DFT results

We ran hybrid DFT (HSE06) on an O atom (bonded to 3 Hf at 2.05 to 2.08 Å; 4.7 Å into the amorphous HfO2 from the interface) in a stack of a-HfO2/a-SiO2 stack (remark: one small model of the interface) and found that its net charge on O from ground-state IAO population analysis is -0.74 e.